r2SCAN+rVV10 gives Ba2Cu [I4/mmm] a reflectivity at 450 nm of 36 %, a reflectivity at 550 nm of 38 %, a reflectivity at 633 nm of 50 % and a reflectivity at 650 nm of 54 %.
DFT-r2SCAN gives Y6TeSe3S2 [C2/m] a reflectivity at 450 nm of 24 %, a reflectivity at 550 nm of 53 %, a reflectivity at 633 nm of 65 % and a reflectivity at 650 nm of 66 %.
DFT-r2SCAN gives TaGa2 [Cmcm] a reflectivity at 450 nm of 49 %, a reflectivity at 550 nm of 46 %, a reflectivity at 633 nm of 47 % and a reflectivity at 650 nm of 47 %.
DFT-r2SCAN predicts that Y2RhCu3 [Fmmm] has a reflectivity at 450 nm of 56 %, a reflectivity at 550 nm of 56 %, a reflectivity at 633 nm of 58 % and a reflectivity at 650 nm of 58 %.
DFT-r2SCAN predicts that Mg4Ir2InSi [P-6m2] has a reflectivity at 450 nm of 44 %, a reflectivity at 550 nm of 50 %, a reflectivity at 633 nm of 56 % and a reflectivity at 650 nm of 56 %.
DFT-r2SCAN gives MgPtZn [P-62m] a reflectivity at 450 nm of 57 %, a reflectivity at 550 nm of 73 %, a reflectivity at 633 nm of 76 % and a reflectivity at 650 nm of 77 %.
DFT-r2SCAN predicts that La2Ga3Ge [Pmm2] has a reflectivity at 450 nm of 43 %, a reflectivity at 550 nm of 43 %, a reflectivity at 633 nm of 55 % and a reflectivity at 650 nm of 58 %.
DFT-r2SCAN gives Ti5Sb3S [P63/mcm] a reflectivity at 450 nm of 43 %, a reflectivity at 550 nm of 47 %, a reflectivity at 633 nm of 51 % and a reflectivity at 650 nm of 51 %.
DFT-r2SCAN predicts that Sc2HfGa6 [P6/mmm] has a reflectivity at 450 nm of 55 %, a reflectivity at 550 nm of 53 %, a reflectivity at 633 nm of 51 % and a reflectivity at 650 nm of 52 %.
DFT-r2SCAN predicts that Rb3Li2ZnF9 [P-3m1] has a reflectivity at 450 nm of 20 %, a reflectivity at 550 nm of 5 %, a reflectivity at 633 nm of 1 % and a reflectivity at 650 nm of 1 %.
DFT-r2SCAN predicts that HfIrGa2 [Cmcm] has a reflectivity at 450 nm of 47 %, a reflectivity at 550 nm of 50 %, a reflectivity at 633 nm of 56 % and a reflectivity at 650 nm of 57 %.
DFT-r2SCAN predicts that Y2NiGe4 [Amm2] has a reflectivity at 450 nm of 48 %, a reflectivity at 550 nm of 51 %, a reflectivity at 633 nm of 50 % and a reflectivity at 650 nm of 50 %.
DFT-r2SCAN predicts that Mg3Pd7 [C2/m] has a reflectivity at 450 nm of 58 %, a reflectivity at 550 nm of 61 %, a reflectivity at 633 nm of 61 % and a reflectivity at 650 nm of 61 %.
DFT-r2SCAN gives Pt2AgGe4 [C2/m] a reflectivity at 450 nm of 51 %, a reflectivity at 550 nm of 57 %, a reflectivity at 633 nm of 64 % and a reflectivity at 650 nm of 64 %.
DFT-r2SCAN gives Hf3Zr3IrBi2 [P-62m] a reflectivity at 450 nm of 47 %, a reflectivity at 550 nm of 54 %, a reflectivity at 633 nm of 55 % and a reflectivity at 650 nm of 55 %.
DFT-r2SCAN predicts that Zr3Zn2Al4 [C2/m] has a reflectivity at 450 nm of 44 %, a reflectivity at 550 nm of 47 %, a reflectivity at 633 nm of 49 % and a reflectivity at 650 nm of 50 %.